Calculated properties

| Crystal | Space group | System | Functional | Remark | Change in total magnetic moment [μB] |
|---|---|---|---|---|---|
| rhombohedral Ag₂Ta₄O₁₁ | R-3c | neutral tantalum vacancy (VTa), 6b site (0, 0, 0), under Ta-rich conditions | DFT-r2SCAN | ends as Ag on Ta's site beside a vacancy of Ag | 1 |
| rhombohedral Co₃Ge₂ | R-3m | neutral germanium vacancy (VGe), 6c position, (x, y, z) = (0, 0, 0.12), germanium-rich environment | DFT-r2SCAN | ends as Co on Ge's site, 4.3 Å from a vacancy of Co | 4.5 |
| famatinite Cu3SbS4 | I-42m | neutral Sb vacancy, Sb-rich | DFT-r2SCAN | ends as Cu on Sb's site beside a vacancy of Cu | 0.0 |
| stannite Cu2CdGeSe4 | I-42m | neutral Ge vacancy, Ge-rich | DFT-r2SCAN | ends as Cu on Ge's site beside a vacancy of Cu | 0.0 |
| NiNb3S6 | P6322 | neutral Nb vacancy, site 2a at 0 0 0, Nb-rich | DFT-r2SCAN | ends as Ni on Nb's site, 4.5 Å from a vacancy of Ni | 1.7 |
| tetragonal MnGaGe | P4/nmm | neutral germanium vacancy (VGe), germanium chemical potential at its upper limit | DFT-r2SCAN | ends as Ga on Ge's site beside a vacancy of Ga | 0.0 |
| tetragonal MgInAlSe₄ | I-4 | neutral indium vacancy (VIn), indium chemical potential at its upper limit | r2SCAN+rVV10 | ends as Al on In's site beside a vacancy of Al | 1 |
| A15 Zr₃Sn | Pm-3n | neutral tin vacancy (VSn), tin chemical potential at its upper limit | DFT-r2SCAN | ends as Zr on Sn's site beside a vacancy of Zr | -4.6 |
| half-Heusler niobium iron antimonide | - | neutral antimony vacancy (VSb), antimony chemical potential at its upper limit | DFT-r2SCAN | ends as Nb on Sb's site beside a vacancy of Nb | 1 |
| L12 Cu₃Au | Pm-3m | neutral gold vacancy (VAu), gold chemical potential at its upper limit | DFT-r2SCAN | ends as Cu on Au's site, 4.6 Å from a vacancy of Cu | 0.0 |
| rhombohedral ordered Mg₀.₅Cd₀.₅O | R-3m | neutral magnesium vacancy (VMg), magnesium chemical potential at its upper limit | DFT-r2SCAN | ends as Cd on Mg's site beside a vacancy of Cd | 2 |
| hexagonal Sr₅Ir₃O₁₂ | P-62m | neutral iridium vacancy (VIr), iridium chemical potential at its upper limit | DFT-r2SCAN | ends as Sr on Ir's site, 4.1 Å from a vacancy of Sr | 1 |
| tetragonal TaPt₉In₂ | P4/mmm | neutral indium vacancy (VIn), indium chemical potential at its upper limit | DFT-r2SCAN | ends as Ta on In's site beside a vacancy of Ta | 0.0 |
| hexagonal Pt₂Si₃ | P6₃/mmc | neutral platinum vacancy (VPt), platinum chemical potential at its upper limit | DFT-r2SCAN | ends as Si on Pt's site beside a vacancy of Si | 0.0 |
| monoclinic Cu₆Sn₅ | C2/c | neutral tin vacancy (VSn), 4e (0, 0.8, 0.25), Sn-rich environment | DFT-r2SCAN | ends as Cu on Sn's site, 4.7 Å from a vacancy of Cu | 0.0 |
| pyrite-type GeN2 | Pa-3 | neutral Ge vacancy, Ge-rich | DFT-r2SCAN | - | 0.0 |